{"compound": "NiCd₂O₃", "space_group": "P3̄m1", "method": "r²SCAN+U", "ΔHf [eV per atom]": -1.2}
{"compound": "FeMn₃BaF₁₁", "space_group": "R3", "method": "r2SCAN", "density [g/cc]": 4.17, "energy relative to competing phases [meV per atom]": 113, "cohesion energy [eV per atom]": 4.61}
{"compound": "SrCrCoPdP3", "space_group": "Pc", "method": "r2SCAN", "V/N [Å^3/atom]": 17}
{"compound": "AlInN₂", "space_group": "Pmc2₁", "method": "r2SCAN", "ΔHf [eV per atom]": -0.8}
{"compound": "Co₈Mn₄Ge₃P", "space_group": "Pm3̄m", "method": "r2SCAN", "V/N [Å^3/atom]": 12}
{"compound": "2H-NbTe₂", "method": "r²SCAN+rVV10", "remark": "the magnetic order is undecided", "largest site-resolved magnetic moment [μB]": 0.59, "net magnetization [T]": 0.00, "magnitude of the spin polarization at the Fermi level [%]": 0.00, "FM stabilisation energy against the most favourable competing order [meV per magnetic atom]": -1}
{"compound": "TiGaSc₂O₅", "space_group": "P2₁/m", "method": "r²SCAN+U", "largest site-resolved magnetic moment [μB]": 0.60, "net magnetization [T]": 0.00, "FM stabilisation energy against the most favourable competing order [meV per magnetic atom]": -106}
{"compound": "CuLu₃O₅", "space_group": "Pnma", "method": "r2SCAN", "V/N [Å^3/atom]": 14}